Task: estimate the DFT (r2SCAN) result for Cu2PdZr [Pmmn].
Answer: principal component of the electric field gradient at the zirconium site -3.90 ×10²¹ V/m², EFG asymmetry parameter η at the Zr site 0.17, absolute value of eQV_zz/h at the zirconium nucleus 16.6 MHz, max. NQR freq. (Zr) 4.95 MHz, principal component of the electric field gradient at the palladium site 11.8 ×10²¹ V/m² and EFG asymmetry parameter η at the Pd site 0.54

Task: estimate the DFT (r2SCAN) result for Ca2O8Ti3 [C2/m].
Answer: bandgap pressure coefficient αP 7.4 meV/GPa, calculated dE_g/d ln V -1.03 eV, calculated hydrostatic deformation potential of the lowest direct gap (dE/d ln V) -1.58 eV and bulk modulus −V(∂P/∂V) 139 GPa

Q: What does r2SCAN+U give for AlCrO6V2 [R3]?
A: The principal component of the electric field gradient at the aluminum site is 0.37 ×10²¹ V/m², the EFG asymmetry parameter η at the Al site is 0.00, the absolute value of eQV_zz/h at the aluminum nucleus is 1.32 MHz, the max. NQR freq. (Al) is 0.397 MHz, the principal component of the electric field gradient at the chromium site is -0.29 ×10²¹ V/m² and the EFG asymmetry parameter η at the Cr site is 0.00.

Task: estimate the r2SCAN+U+rVV10 result for F11OV3 [P1].
Answer: CB effective mass mn* within the layers 7.3 m_0, m*_DOS (electrons) 10 m_0, conduction band effective density of states Nc at 300 K 8e+20 per cm³, energy separation to the next conduction band of the same spin 0.18 eV, energy separation to the opposite-spin conduction band minimum 0.32 eV and density of states effective mass of holes 18 m_0

Task: estimate the r2SCAN + spin-orbit coupling result for C11H6N2O [P21/c].
Answer: spin splitting ΔEVB 0.00 meV, valence-band spin-splitting strength αv 0.00 eV Å, spin-orbit-induced spin splitting in the conduction band 0.00 meV and spin-splitting strength α in the conduction band 0.00 eV Å

Task: estimate the r2SCAN+rVV10 result for YHBr3 [P2/c].
Answer: average QTAIM atomic volume of Y 15.4 Å^3, average QTAIM atomic volume of H 10.1 Å^3 and average QTAIM atomic volume of Br 40.0 Å^3

Task: estimate the r2SCAN+rVV10 result for AsSeTl5 [P21/m].
Answer: plasma energy 1.70 eV, Fermi velocity vF (rms) 4.49 ×10⁵ m/s, figure of merit ρ0λ 80.7 ×10⁻¹⁶ Ω m², lowest Drude plasma frequency 1.56 eV, ωp,max 1.84 eV and resistivity × MFP along the best axis 70.9 ×10⁻¹⁶ Ω m²

Q: What does DFT (r2SCAN) give for CaCu5-type LaNi5?
A: The bandwidth of hyperbolic dispersion is 0.00 eV and the interband ε2 averaged over 800–2500 nm is 43.